DFT results

formula & symmetry & case & functional & remark & E$_{form}$ [eV per atom] & experimental value \\
\hline
AuInCr$_4$Se$_8$ & F$\bar{4}$3m & - & PBEsol & - & -0.43 & - \\
AuCu4Al5 & C2/m & - & PET-OMat-S (machine-learned potential) & - & -0.25 & - \\
GdRh$_2$Ni$_8$Si$_2$ & P4/nmm & - & PBE+U & - & -0.40 & - \\
Sr$_3$Ni$_6$P$_2$As$_4$ & Immm & - & PBE & - & -0.71 & - \\
NiAs-type vanadium monosulfide & - & - & PBE & - & -0.89 & formation enthalpy -188 kJ/mol (B8, 298 K) \\
CoCu$_2$ & I4/mmm & - & r2SCAN & doubtful: it includes the strain energy of another functional's geometry & 0.12 & - \\
Ga$_3$AlAs$_3$P & Pm & - & PBEsol & - & -0.36 & - \\
titanium orthosilicate & Pmn2$_1$ & - & PBE & doubtful: it includes the strain energy of another functional's geometry & -2.71 & - \\
CaMnBi$_2$ & P4/nmm & - & r2SCAN & not the ground state; doubtful: it includes the strain energy of another functional's geometry & -0.40 & - \\
6H-SiC & P63mc & started as P63mc & LAK & doubtful: it includes the strain energy of another functional's geometry & -0.30 & formation enthalpy -65.2 kJ/mol (6H, 298 K) \\
Cd2Si2Sb3I3 & Cm & - & LDA & - & -0.17 & - \\
InGaTe$_2$ & R$\bar{3}$m & - & PBEsol & - & -0.25 & - \\